Computed values

Calculations on a free-standing (100) film of 6 cation layers cut from cubic (fluorite, Fm-3m) CeO2 (with 1 × (O replaced by 2 F) on each face per 29 Å² cell) with r2SCAN+rVV10 (remark: not checked against measurements) yield a σ_surf along the 5.43 Å cell vector (tension-positive convention) of -0.05 N/m, a surface stress τ transverse to the 5.43 Å unit-cell edge (τ > 0 tensile) of -0.05 N/m and an absolute shear surface stress along the 5.43 Å lattice vector of 0.00 N/m.